Computed values

Calculations on ZrMnCo3Cu (space group R3m) with AM05 (remark: doubtful: it includes the strain energy of another functional's geometry) yield a mixing energy relative to ZrCo4Cu and ZrMn4Cu in the F-43m structure of -15.49 meV/atom.